Simulation summary

Task: estimate the PBEsol result for the (101) surface of V$_5$S$_4$ (space group I4/m, #87) (11.8 Å thick film).
Answer: mean density of states in a window of roughly ±0.2 eV centred on E$_F$ 0.712 states/eV per atom

Q: What does HISS give for the (110) surface of Sr$_3$Zn$_2$Sn$_4$ (space group C2/m, #12) (8.7 Å thick film)?
A: The mean density of states in a window of roughly ±0.2 eV centred on E$_F$ is 0.364 states/eV per atom.

Q: What does r2SCAN+D3(BJ)-ATM give for the (110) surface of AgCu$_9$ (space group P4/mmm, #123) (3.7 Å thick film) (remark: doubtful)?
A: The mean density of states in a window of roughly ±0.2 eV centred on E$_F$ is 0.221 states/eV per atom.

Task: estimate the r²SCAN result for the (100) surface of Ba$_2$AuSe (space group Pmmn, #59) (9.1 Å thick film).
Answer: mean density of states in a window of roughly ±0.2 eV centred on E$_F$ 0.609 states/eV per atom

Task: estimate the r²SCAN result for the (11$\bar{2}$0) surface of CoWP$_2$ (space group P6$_3$/mmc, #194) (6.5 Å thick film) (remark: doubtful).
Answer: mean density of states in a window of roughly ±0.2 eV centred on E$_F$ 0.674 states/eV per atom

Q: What does LDA give for the (101) surface of FeIn$_2$S$_4$ (space group I$\bar{4}$2m, #121) (4.9 Å thick film)?
A: The mean density of states in a window of roughly ±0.2 eV centred on E$_F$ is 0.676 states/eV per atom, the spin polarization near the Fermi level is -100 % and the largest atomic spin magnetic moment is 3.000 μB.

Task: estimate the PBEsol result for Pt5Zn (space group P4/mmm).
Answer: mean density of states in a window of roughly ±0.2 eV centred on E$_F$ 1.249 states/eV per atom, arithmetic mean of the Voigt and Reuss shear moduli 68.27 GPa, Hill-averaged Young's modulus 188.1 GPa, elastic modulus C$_{11}$ 403.4 GPa, elastic modulus C$_{12}$ 160.2 GPa and elastic modulus C$_{13}$ 218.3 GPa

Q: What does PBEsol give for Cr2SbTe6 (space group P-31m) (remark: not the ground state)?
A: The mean density of states in a window of roughly ±0.2 eV centred on E$_F$ is 0.525 states/eV per atom, the spin polarization near the Fermi level is -10.57 %, the arithmetic mean of the Voigt and Reuss shear moduli is 16.21 GPa, the Hill-averaged Young's modulus is 43.50 GPa, the elastic modulus C$_{11}$ is 78.10 GPa and the elastic modulus C$_{12}$ is 35.24 GPa.

Q: What does HSE12s give for the (11$\bar{2}$0) surface of Nb$_2$CSb (space group R$\bar{3}$m, #166) (6.5 Å thick film)?
A: The mean density of states in a window of roughly ±0.2 eV centred on E$_F$ is 0.566 states/eV per atom.

Q: What does r2SCAN+rVV10 give for the (001) surface of RhPt$_2$ (space group I4$_1$/amd, #141) (5.8 Å thick film)?
A: The mean density of states in a window of roughly ±0.2 eV centred on E$_F$ is 1.864 states/eV per atom.

Q: What does PBEsol give for the (100) surface of LaAu$_2$Ag$_2$ (space group I4/mmm, #139) (6.0 Å thick film)?
A: The mean density of states in a window of roughly ±0.2 eV centred on E$_F$ is 0.532 states/eV per atom.

Q: What does HSE06 give for the (10$\bar{1}$0) surface of Sr$_2$RuGa$_3$ (space group P6$_3$/mmc, #194) (14.9 Å thick film)?
A: The mean density of states in a window of roughly ±0.2 eV centred on E$_F$ is 0.428 states/eV per atom.